DFT results

* LaIr2Al9 (I4_1/amd, tetragonal): r²SCAN absorption of a small sphere in water (400 to 700 nm) 12 μm²/μm³, absorption of a small sphere in water (700 to 1350 nm) 4.3 μm²/μm³
* Pt4Ge2Bi3 (C2/m, monoclinic): r²SCAN absorption of a small sphere in water (400 to 700 nm) 12 μm²/μm³, absorption of a small sphere in water (700 to 1350 nm) 4.0 μm²/μm³
* La2Pt2Cu (Immm, orthorhombic): r²SCAN absorption of a small sphere in water (400 to 700 nm) 16 μm²/μm³, absorption of a small sphere in water (700 to 1350 nm) 6.3 μm²/μm³
* Sr2Cu2Al (C2/c): r²SCAN absorption of a small sphere in water (400 to 700 nm) 35 μm²/μm³, absorption of a small sphere in water (700 to 1350 nm) 4.8 μm²/μm³
* Ca3Pd3Cu2 (Cmcm, orthorhombic): r²SCAN absorption of a small sphere in water (400 to 700 nm) 26 μm²/μm³, absorption of a small sphere in water (700 to 1350 nm) 7.6 μm²/μm³
* BaCaCu10 (Pmmm, orthorhombic): r²SCAN absorption of a small sphere in water (400 to 700 nm) 27 μm²/μm³, absorption of a small sphere in water (700 to 1350 nm) 3.9 μm²/μm³
* Zr4Ni (P-1, triclinic): r²SCAN absorption of a small sphere in water (400 to 700 nm) 13 μm²/μm³, absorption of a small sphere in water (700 to 1350 nm) 3.9 μm²/μm³
* CaScSi2 (Amm2, orthorhombic): r²SCAN absorption of a small sphere in water (400 to 700 nm) 12 μm²/μm³, absorption of a small sphere in water (700 to 1350 nm) 8.2 μm²/μm³
* Sc3AuO (I4/mcm): r²SCAN absorption of a small sphere in water (400 to 700 nm) 17 μm²/μm³, absorption of a small sphere in water (700 to 1350 nm) 5.4 μm²/μm³
* CaLaAgGe (F-43m, cubic): r²SCAN absorption of a small sphere in water (400 to 700 nm) 15 μm²/μm³, absorption of a small sphere in water (700 to 1350 nm) 6.6 μm²/μm³
* RuCuZnGa (F-43m, cubic): r²SCAN absorption of a small sphere in water (400 to 700 nm) 23 μm²/μm³, absorption of a small sphere in water (700 to 1350 nm) 6.2 μm²/μm³
* Mg6NbGa12 (R-3, rhombohedral): r²SCAN absorption of a small sphere in water (400 to 700 nm) 7.1 μm²/μm³, absorption of a small sphere in water (700 to 1350 nm) 2.0 μm²/μm³
* HfZn2Al5 (C2/m, monoclinic): r²SCAN absorption of a small sphere in water (400 to 700 nm) 8.3 μm²/μm³, absorption of a small sphere in water (700 to 1350 nm) 3.2 μm²/μm³
* Ca4ZrPd5 (P4/mmm, tetragonal): r²SCAN absorption of a small sphere in water (400 to 700 nm) 35 μm²/μm³, absorption of a small sphere in water (700 to 1350 nm) 4.4 μm²/μm³
* La3Y2NbN6 (C2/m, monoclinic): r²SCAN absorption of a small sphere in water (400 to 700 nm) 9.9 μm²/μm³, absorption of a small sphere in water (700 to 1350 nm) 23 μm²/μm³
* WMo6Cr (P4/mmm, tetragonal): r²SCAN absorption of a small sphere in water (400 to 700 nm) 9.2 μm²/μm³, absorption of a small sphere in water (700 to 1350 nm) 3.8 μm²/μm³